Computed values

Within r2SCAN, a Zn atom (bonded to 4 O at 1.86 to 2.13 Å) in InGaZnO₄ in a low-density amorphous state at 5.53 g/cm³ (defect-free, quenched sample 5) (remark: such values missed their lab check; a learned potential made the glass; the sign means little, as η is near 1) is found to have a ⁶⁷Zn C_Q of 26.9 MHz and a quadrupolar asymmetry parameter ηQ of 0.90. Within LAK on r²SCAN geometries, a Zn atom (bonded to 4 O; to 3 O without the defect; 2.80 Å from the defect) at an O vacancy (charge +2; the missing O was bonded to 2 In and 2 Zn; nearest metals In at 1.6 Å, Zn at 2.8 Å, In at 2.8 Å, Zn at 3.2 Å and Zn at 3.2 Å) in non-crystalline In-Zn oxide of metal composition In:Zn = 1:3 (remark: such values missed their lab check; a learned potential made the glass; includes a lasting rearrangement of the glass) is found to have a ⁶⁷Zn C_Q of 25.1 MHz.